First-principles data

DFT (r2SCAN) gives Al2ZnCu3 (space group P-3m1) a magnetic moment of 0.00 μB/atom.
HSE06+D3 gives BAs (space group P63mc) a formation energy of -0.14 eV/atom.